Compound & Space group & System & Theory & Remark & Result \\
\hline
BaMgAl2Si & Imm2 & (010) surface, 9.2 Å film & PET-OMAD-S (machine-learned potential) & - & specific surface energy 0.81 J m⁻² \\
Al$_2$Pd$_8$Hf & Immm, No. 71 & (010) facet, 10.3 Å thin film & PBEsol & - & work function 4.68 eV \\
In$_2$B$_2$PAs$_3$ & Cm, No. 8 & (010) facet, 3.7 Å thin film & r2SCAN & - & calculated energy band gap 1.46 eV \\
Zn$_3$WZr$_4$ & P4/mmm, No. 123 & (110) facet, 7.1 Å thin film & r2SCAN+SOC & - & work function 4.21 eV \\
InRu$_4$Nb$_3$ & R$\bar{3}$m, No. 166 & Zr substitutional on Nb (8-fold site), site fraction 1/12 & PBEsol & - & energy of substitution -0.86 eV \\
MoTi$_2$Ba$_3$O$_9$ & P$\bar{3}$m1, No. 164 & - & mBEEF & - & near-Fermi-level density of states (DOS, window half-width ≈ 0.4 eV) 0.295 states/eV per atom \\
Ta$_2$Zr$_4$C$_5$ & C2/m, No. 12 & - & HSE06 & - & calculated energy band gap 0.00 eV \\
InAl$_3$Ag$_4$Se$_8$ & C2, No. 5 & - & r2SCAN & - & average electron effective mass 0.15 m0 \\
Bi$_2$Ba$_5$P & P$\bar{1}$, No. 2 & neutral Ba vacancy (13-fold site), 32-atom host supercell & r2SCAN & - & near-Fermi-level density of states (DOS, window half-width ≈ 0.4 eV) 0.375 states/eV per atom \\
Mo$_3$TiSe$_4$Te$_4$ & P3m1, No. 156 & S substitutional on Se (site 2 of 4), site fraction 1/12 & HSE06 & doubtful: it includes the strain energy of another functional's geometry & energy of substitution -0.14 eV \\
Cu$_6$FeMnSc$_8$ & Fmmm, No. 69 & - & r2SCAN & - & mean atomic volume 17.2 Å³/atom \\
LiMgPdSn-type SnCoFeTi & - & neutral antisite Sn on the Co sublattice, 32-atom host supercell & PBEsol & - & mean outward relaxation of the nearest neighbours around the defect 0.128 Å; maximum host-atom displacement 0.148 Å \\
Pd$_4$La$_2$P$_3$ & C2, No. 5 & neutral antisite P on the Pd sublattice (4-fold site), 36-atom cell, μ$_i$ = μ$_i$(pure element) & r2SCAN & - & defect formation energy 2.24 eV \\
Rb2AuCuTe2 & C2/m & - & PBEsol & - & mean atomic volume 37.9 Å³/atom \\
MnFe2Co3 & P4/mmm & (101) surface, 10.7 Å film & r2SCAN & - & near-Fermi-level density of states (DOS, window half-width ≈ 0.2 eV) 0.271 states/eV per atom; largest on-site spin moment 3.916 μ_B \\
α-lithium oxide & - & Mn substitutional on Li, site fraction 1/32 & LDA+U & - & largest on-site spin moment 4.145 μ_B \\
NaCl-type tin selenide & - & Nb substitutional on Sn, with 12.5% niobium & LDA & doubtful: the moment doesn't fit the electron count, so bands are partly filled on this k-mesh & calculated energy separation between the highest filled and lowest empty states 0.000 eV \\
dittmarite-type KH$_2$CoPO$_5$ & - & neutral H vacancy, 40-atom host supercell & r2SCAN+rVV10 & - & M$_{tot}$ per cell 13 μ_B; largest on-site spin moment 2.898 μ_B \\
SmNaTe$_2$ & R$\bar{3}$m, No. 166 & (11$\bar{2}$0) facet, 4.5 Å thin film & PBEsol & - & specific surface energy 0.50 J m⁻² \\
AlCo$_2$Si$_2$ & P$\bar{3}$m1, No. 164 & Pt substitutional on Co, site fraction 1/12 & rev-vdW-DF2 & - & near-Fermi-level density of states (DOS, window half-width ≈ 0.4 eV) 0.290 states/eV per atom \\
Na$_3$Fr$_2$Br$_5$ & C2/m, No. 12 & - & r2SCAN & - & ΔE$_f$ -1.93 eV per atom \\
GaMg & P$\bar{6}$m2, No. 187 & (11$\bar{2}$0) facet, 7.9 Å thin film & HSE12 & - & calculated energy band gap 0.00 eV \\
Ni$_8$PtCo$_2$ & C2/m, No. 12 & (100) facet, 12.3 Å thin film & HSE06 & - & work function 3.97 eV \\
double perovskite La$_2$MgGeO$_6$ & - & Re substitutional on Ge, site fraction 1/4 & HSE06 & - & calculated largest gap near E$_F$ 3.014 eV; calculated energy separation between the highest filled and lowest empty states 3.014 eV; M$_{tot}$ per cell 3 μ_B \\